Calculated properties

We ran GGA-PBEsol on beta-yttrium pyrosilicate (space group C2/m) and found that its average nearest-neighbor distance around Si (CN = 4) is 1.640 Å.